DFT results

r²SCAN ΔSCF predicts that an O atom (of a hydroxyl; neighbours Ga at 1.89 Å (which has 4 O), In at 2.25 Å (6 O); H at 0.987 Å; 0.99 Å from the defect) at interstitial H (charge -1; as a hydroxyl; nearest metals Ga at 2.5 Å, Ga at 2.7 Å, In at 2.8 Å, Ga at 3.2 Å and Zn at 3.2 Å) in amorphous InGaZnO4 (remark: a learned potential made the glass; it may ionize in a larger cell; metals trap two of the electrons, and in HSE06 such forms are almost never as stable as charge +1; includes a lasting rearrangement of the glass; without the cell's charged background, about 0.2 eV higher per unit of positive charge) has a core-level O 1s binding-energy shift (relative to its element's mean in the defect-free film) of 1.24 eV.

DD-PBE0 on HSE06 geometries predicts that Co incorporated on the Si sublattice (Co$_{\mathrm{Si}}$) in 4H-silicon carbide (4H polytype, charge -2, spin 3/2, on the hexagonal site of Si, about C3v symmetry, nucleus: C with 4 Si at 1.87 to 1.90 Å, 4.77 Å from the atom with the most spin, mean of 9 alike) has an isotropic ¹³C hyperfine coupling a of 2.75 MHz, an axial ¹³C hyperfine coupling b (A∥ = a + 2b) of 0.47 MHz and a net spin on the atom (in its Voronoi cell) of 0.010 electrons.

ωB97M-V//PBE0-D3(BJ) gives gaseous Ir(iPr-amd)(CO)2 (iPr-amd: N,N'-diisopropylacetamidinato) a ground-state spin multiplicity of 1.

LAK on r²SCAN geometries gives an O atom (bonded to 1 In and 3 Zn; 3.82 Å from the defect) at an O vacancy holding one H (charge +1; as H on metal; the missing O was bonded to 1 In and 3 Zn; nearest metals Zn at 1.9 Å, Zn at 2.0 Å, In at 2.4 Å, Zn at 2.8 Å and Zn at 3.1 Å) in In-Zn-O in the amorphous phase (In:Zn at. ratio 1:5) (remark: such values missed their lab check; a learned potential made the glass) a quadrupole coupling C_Q of ¹⁷O of -2.52 MHz.

HSE06 on r²SCAN geometries predicts that an O atom (bonded to 3 In and 1 Ga at 1.89 to 2.40 Å) in amorphous In-Ga-Zn-O (In:Ga:Zn = 4:1:1) (defect-free quenched configuration #4) (remark: such values missed their lab check; a learned potential made the glass) has a quadrupole coupling C_Q of ¹⁷O of -1.77 MHz.

transition-state theory on r²SCAN+rVV10 (no better than guessing on published processes) gives the initial uptake of TaCl5 after the inhibitor aniline (100 Pa; a layer with a one-molecule gap in each cell wherever it stays) on bare Cu(111) versus methylated amorphous SiO$_{2}$ (SiOCH model) with 2.8 Si-CH$_{3}$ per nm² and 1.4 OH per nm² (10 Pa precursor partial pressure) (remark: this method missed its lab check on sticking probabilities; first steps on ideal surfaces, not a film's selectivity; one patch of a glass that a learned potential made; the limits are for a further step that takes 1 s or no time; the slab may have a lower form; this approach missed its lab check on selectivity; uptake on SiOCH is rough) a lower limit of log10 of the uptake rate on Cu(111) over that on SiOCH (250 °C) of -28.2, a lower limit of log10 of the uptake rate on Cu(111) over that on SiOCH (400 °C) of -0.2, a lower limit of log10 of the uptake rate on Cu(111) over that on SiOCH (550 °C) of -2.3, a upper limit of log10 of the uptake rate on Cu(111) over that on SiOCH (250 °C) of -16.4, a upper limit of log10 of the uptake rate on Cu(111) over that on SiOCH (400 °C) of 2.0 and a upper limit of log10 of the uptake rate on Cu(111) over that on SiOCH (550 °C) of 2.5.

r²SCAN-D4//ωB97X-D3(BJ) gives SbO$_{2}$Cl → SbO$_{2}$ + Cl (gas phase) (remark: not checked against measurements) a bond dissociation energy at 0 K of 2.56 eV.

rev-vdW-DF2//r²SCAN+rVV10 predicts that the reaction OH(surface) + HF(g) → F(surface) + H2O(g) on hydroxylated monoclinic ZrO2(-111), with 4.5 bridging OH per nm², after replacing 1.5 OH per nm² by F (1.33 nm² cell) (remark: not checked against measurements) has a mean reaction energy (from zero up to this coverage) of -0.52 eV and a mean reaction energy (from 0.8 per nm² up to this coverage) of -0.48 eV.

PBEsol ΔSCF on r²SCAN+rVV10 geometries predicts that a surface F atom (bonded to Al; accepting an H bond from Cl; 0.4 Å above the adsorbate-free surface's top heavy atom) beside intact adsorbed HCl on amorphous Al$_{2}$O$_{3}$ bearing 7.2 fluorine atoms per square nanometer (0.90 nm⁻² coverage) (remark: its lab check passed, but had no case like this; one small patch, and a learned potential made the glass; the surface is metastable, as it has a lower form; a bond of the surface opens) has a core-level F 1s binding energy (from the vacuum level of the adsorbate-free surface, calibrated to one measured line) of 691.94 eV.

rev-vdW-DF2 gives Ir(CH$_{2}$CHCH$_{2}$) on the (211) surface of iridium a net Bader charge on the adsorbate of 0.01 e, a work function change on adsorption (one adsorbate per 1.09 nm²) of -0.65 eV and a highest harmonic wavenumber of the adsorbate of 3085 cm-1.

r²SCAN+rVV10 predicts that HfCl4 adsorbed on a full inhibitor layer of benzaldehyde (bound by benzaldehyde → C7H5O* + ½ H2; 2.0 per nm²) on bare W(110) (1.48 nm² cell) (remark: the inhibitors move aside, over an unknown barrier) has a shortest distance from the molecule's Cl to the surface's W of 2.64 Å, a shortest distance from the molecule's Hf to an inhibitor's O of 2.03 Å, a height of the precursor's Hf above the undisturbed layer's top heavy atom of 1.5 Å and a net Bader charge of the adsorbed molecule of -0.09 e.

r²SCAN+rVV10 gives HfO$_{2}$:(In,Ta) in the polar Pca2₁ phase, on 6.25% and 6.25% of cation sites respectively (fully relaxed, single Hf$_{28}$In$_{2}$Ta$_{2}$O$_{64}$ SQS) a mean Bader charge of In of 2.03 e, a mean Bader charge of Hf of 2.73 e, a mean Bader charge of Ta of 3.04 e and a mean Bader charge of O of -1.35 e.

RPBE//r²SCAN+rVV10 predicts that O-exchanged, initially bare TiN(100) (5.6 N nm⁻² replaced) (cell area 0.71 nm²) has a work function of 2.27 eV and a change in work function from the unmodified surface of -0.36 eV.

transition-state theory on PBE0-D3(BJ) gives the gas-phase reaction MgEt2 + NH3 → MgEt(NH2) + C2H6 (remark: not checked against measurements; the barrier from the reactants' complex may be much higher) a log10 of the rate per molecule in s⁻¹ under 100 Pa of the co-reactant (200 °C) of 3.1, a log10 of the rate per molecule in s⁻¹ under 100 Pa of the co-reactant (300 °C) of 3.0 and a log10 of the rate per molecule in s⁻¹ under 100 Pa of the co-reactant (400 °C) of 3.0.

r2SCAN meta-GGA predicts that an O atom (bonded to 2 In and 1 Ga; 3.13 Å from the defect) at interstitial H (charge -1; as a hydroxyl; nearest metals Zn at 2.4 Å, Zn at 2.5 Å, In at 2.8 Å, In at 2.9 Å and In at 2.9 Å) in amorphous In-Ga-Zn-O (In:Ga:Zn = 2:2:1) (remark: such values missed their lab check; a learned potential made the glass; metals trap two of the electrons, and in HSE06 such forms are almost never as stable as charge +1; includes a lasting rearrangement of the glass) has a quadrupole coupling C_Q of ¹⁷O of 3.97 MHz and a field-gradient asymmetry η of 0.51.

DFT-LDA predicts that Ge-substituted Pca2₁ Hf$_{0.5}$Zr$_{0.5}$O$_{2}$, 6.25% of cation sites (coherent with the (111) plane of the polar phase at +2% biaxial strain, in its own most stable orientation, one SQS supercell (Hf$_{15}$Zr$_{15}$Ge$_{2}$O$_{64}$)) (remark: not checked against measurements) has a shortest edge of the pseudocubic cell of 5.009 Å, a middle edge of the pseudocubic cell of 5.025 Å and a longest edge of the pseudocubic cell of 5.265 Å.

scalar-relativistic Hartree-Fock gives the P + K system (two neutral atoms in free space) (collision: head-on, energy: CM frame, electronic state: lowest found) (remark: not checked against measurements) a distance of closest approach (at 1 eV) of 2.351 Å, a distance of closest approach (at 3 eV) of 2.081 Å, a distance of closest approach (at 10 eV) of 1.597 Å, a distance of closest approach (at 30 eV) of 1.264 Å, a distance of closest approach (at 100 eV) of 0.969 Å and a distance of closest approach (at 300 eV) of 0.683 Å.

RPBE predicts that sulfur substituting for ruthenium at the Σ9 (221)[1$\bar{1}$0] symmetric tilt grain boundary in CsCl-type RuAl (0.80 nm² per solute atom) (remark: not checked against measurements; the solute relaxes over 1 Å off that site) has a segregation energy from a substitutional site in bulk RuAl (negative if bound) (most stable site) of -1.67 eV.

r²SCAN+rVV10 gives the band of the twist of SiH2 bonded to two Si (2 modes per cell) at the reacting site before the step H* + H* → H2(g) (with both atoms from the first of two neighbouring top atoms that aren't dimerised (SiH-H and SiH-H); each site atom also has an outer H) on H-capped (001) face of silicon with 2×1 periodicity (simulation cell of 2.4 nm²) a harmonic wavenumber (intensity-weighted mean) of 606 cm-1 and a harmonic wavenumber with D in place of H of 429 cm-1.

r2SCAN meta-GGA gives w-AlN:La with La at 33.3% of cation sites ((0001)-oriented film at +1% biaxial strain, single Al$_{32}$La$_{16}$N$_{48}$ special quasirandom structure, monodomain) (remark: not checked against measurements) a piezoelectric constant e33 of 1.19 C/m², a piezoelectric constant e31 of -0.75 C/m², a piezoelectric constant e15 of -0.70 C/m² and a piezoelectric constant e31,f of a clamped film of -1.26 C/m².

r2SCAN meta-GGA predicts that an O atom (neighbours Zn at 1.97 Å (which has 4 O), In at 2.06 Å (4 O), In at 2.08 Å (5 O); 2.55 Å from the defect) at interstitial H (charge -1; as H on metal; nearest metals Ga at 1.5 Å, Zn at 2.5 Å, In at 2.5 Å, Ga at 3.0 Å and Zn at 3.4 Å) in amorphous In-Ga-Zn-O (In:Ga:Zn = 1:3:2) (remark: such values missed their lab check; a learned potential made the glass; usually not the lowest form at this charge) has a quadrupole coupling C_Q of ¹⁷O of 5.06 MHz and a field-gradient asymmetry η of 0.19.

HSE06 hybrid DFT predicts that a P–H defect pair (P$_{\mathrm{N}}$–H$_{\mathrm{i}}$) in wurtzite gallium(III) nitride in P6$_{3}$mc (charge 0, spin 1/2, about Cs symmetry, nucleus: Ga with 4 N at 1.91 to 1.96 Å, 4.21 Å from the atom with the most spin, mean of 2 alike) (remark: this charge is never the stable one; the isotropic part lacks core polarization) has a principal ⁶⁹Ga hyperfine value (smallest in size) of 32.0 MHz, a principal ⁶⁹Ga hyperfine value (middle in size) of 32.0 MHz and a principal ⁶⁹Ga hyperfine value (largest in size) of 38.9 MHz.

DFT-LDA predicts that perovskite-structured BaTiO$_{3}$ ((111) film clamped to the lattice of SrRuO3, space group R3m, pseudocubic axes a ≤ b ≤ c) (remark: the same calculation in PBEsol on the r2SCAN+rVV10 structure missed its lab check) has an optical permittivity along a of 6.55, an optical permittivity along b of 6.53 and an optical permittivity along c of 6.53.

r²SCAN+rVV10 gives the IrO$_{2}$/o-Hf$_{0.5}$Zr$_{0.5}$O$_{2}$/IrO$_{2}$ stack in short circuit ((001)-oriented Pca2_1 film, O-terminated (100) electrodes) (8 cation planes thick, ordered alloy, rutile IrO2 strained to fit the film, abrupt single-domain model, polarization counted from cubic fluorite, polarized from bottom to top, with one O moved from the film's outermost layer into the electrode at the bottom interface, one per 79 Å², neutral cell, planes counted from the interface that the polarization points away from) (remark: not checked against measurements; the defect is spread over several sites; the film became distorted at an interface) a density of states at the Fermi level in cation plane 1 of 0.054 per eV per cation, a density of states at the Fermi level in cation plane 2 of 0.0020 per eV per cation, a density of states at the Fermi level in cation plane 3 of 0.00020 per eV per cation, a density of states at the Fermi level in cation plane 4 of 1.5e-05 per eV per cation, a density of states at the Fermi level in cation plane 5 of 1.4e-05 per eV per cation and a density of states at the Fermi level in cation plane 6 of 0.00016 per eV per cation.